Task: estimate the PET-OMat-S (machine-learned potential) result for K substituting for Rb in Rb2LiAlH6 [Fm-3m] (1 in 8).
Answer: ΔE_sub -0.2 eV

Q: What does r2SCAN+rVV10 give for Cu substituting for Pt (site 1 of 4) in RuRh4Pt7 [P-3m1] (14.3% Cu)?
A: The N(E) within ~0.4 eV of EF is 1.390 states/eV per atom.

Q: What does HISS give for a neutral Zn vacancy (4-fold site) in Sr2Pt4Zn3Al [P-4m2] (40-atom cell)?
A: The N(E) within ~0.4 eV of EF is 0.265 states/eV per atom.

Task: estimate the r2SCAN meta-GGA result for Cs2CaMnF6 [Fm-3m].
Answer: largest local spin magnetic moment μ_spin 4.456 μ_B

Task: estimate the r2SCAN+SOC result for the (110) surface of K2NaIrH6 [Fm-3m] (8.5 Å film).
Answer: VBM depth below vacuum 4.0 eV

Q: What does DFT (PBEsol) give for tetragonal HfZr3In4N8 [I4mm, no. 107]?
A: The calculated E_gap is 0.0 eV.

Q: What does HSE06+D3 give for a sheet of rhombohedral SiBiTe3 [R-3, no. 148] (2 monolayers)?
A: The electron band mass is 0.13 mₑ.

Q: What does r2SCAN meta-GGA give for W substituting for Nb (site 2 of 2) in Nb2C [Pnma] (1 in 16)?
A: The a is 10.94 Å, the unit-cell edge length b is 3.084 Å, the unit-cell parameter c is 4.957 Å, the doped-site bond distance d_avg, averaged over the 3 nearest neighbours is 2.148 Å and the lattice volume change on a per-atom basis is -0.971 %.